Calculated properties

Mg3Pt2In (Cmmm) / r2SCAN meta-GGA / closest Mg–Pt contact distance 2.79 Å / closest Pt–In contact distance 2.82 Å / closest Mg–In contact distance 2.85 Å
BaIr2Ge2 (I4/mmm) / r2SCAN meta-GGA / closest Ir–Ge contact distance 2.45 Å / closest Ba–Ge contact distance 3.45 Å
C4H4AgF4N2NbO (Cmce) / r2SCAN+rVV10 / closest C–H contact distance 1.08 Å / closest C–N contact distance 1.34 Å / closest Nb–O contact distance 1.80 Å / closest Nb–F contact distance 1.92 Å / closest Ag–N contact distance 2.17 Å
Sc6RhO12 (R-3) / r2SCAN meta-GGA / closest Rh–O contact distance 1.93 Å / closest Sc–O contact distance 2.03 Å
Li3CeSc2Se6 (C2/m) / r2SCAN meta-GGA / closest Li–Se contact distance 2.69 Å / closest Sc–Se contact distance 2.73 Å / closest Ce–Se contact distance 2.92 Å
Fr2RbScBr6 (Fm-3m) / r2SCAN+rVV10 / closest Sc–Br contact distance 2.63 Å / closest Rb–Br contact distance 3.18 Å / closest Fr–Br contact distance 4.12 Å
Pd8AgZn2 (C2/m) / r2SCAN meta-GGA / closest Pd–Zn contact distance 2.62 Å / closest Pd–Ag contact distance 2.72 Å
C6H13FO5 (P21) / r2SCAN+rVV10 / closest H–O contact distance 0.97 Å / closest C–H contact distance 1.09 Å / closest C–F contact distance 1.42 Å